Simulation summary

Mg2TaN3 (Cmc21, no. 36), (110) surface, outermost layer MgN, subsurface MgTaN | DFT-r2SCAN | displacement of surface nitrogen atoms away from the middle of the slab 0.08 Å | displacement of surface magnesium atoms away from the middle of the slab -0.08 Å
CuAlSe2 (P42/m, no. 84), (101) surface, outermost layer Se, subsurface AlSe | r2SCAN+rVV10 | displacement of surface selenium atoms away from the middle of the slab 0.18 Å
In3(PO4)2 (I-43d, no. 220), (110) surface, outermost layer half a plane of O, subsurface O (out of PO3), half a plane of In2P2O4, PO2 (out of PO3), half a plane of O and In4O2 | DFT-r2SCAN | displacement of surface oxygen atoms away from the middle of the slab -1.01 Å
Sc2CrC3 (Pbam, no. 55), (010) surface, outermost layer C, subsurface Sc | DFT-r2SCAN | displacement of surface carbon atoms away from the middle of the slab -0.22 Å
Rb2B12H12 (Fm-3), (331) surface, ending in H (out of BH) over H (out of BH2), BH (out of B2H), H (out of BH), B (out of BH), B (out of B2H), B, RbH, BH (out of BH2), BH, B (out of BH) and BH2 | DFT-r2SCAN | displacement of surface hydrogen atoms away from the middle of the slab -0.04 Å
Sc3AsTe (P21/m), (100) surface, ending in Sc over Te | DFT-r2SCAN | displacement of surface scandium atoms away from the middle of the slab -0.44 Å
BaMg2FeH8 (P-3m1, no. 164), (10-11) surface, outermost layer half a plane of Ba, subsurface 2 H | DFT-r2SCAN | displacement of surface barium atoms away from the middle of the slab -0.21 Å
Cr2(SO4)3 (R-3, no. 148), (10-14) surface, outermost layer O, subsurface CrO2 | r2SCAN+U | displacement of surface oxygen atoms away from the middle of the slab 0.04 Å